We ran r2SCAN meta-GGA on N diffusing interstitially in titanium trialuminide (space group I4/mmm) (remark: not checked against measurements) and found that its activation energy for migration in the (001) plane neglecting zero-point energy is 1.46 eV and its ZPE-corrected diffusion barrier in the (001) plane is 1.44 eV.
When O migration by the interstitial mechanism in Ni2Si (space group Pnma) is calculated with r2SCAN meta-GGA (remark: not checked against measurements), the activation energy for migration in the (001) plane neglecting zero-point energy is 1.30 eV and the ZPE-corrected diffusion barrier in the (001) plane is 1.30 eV.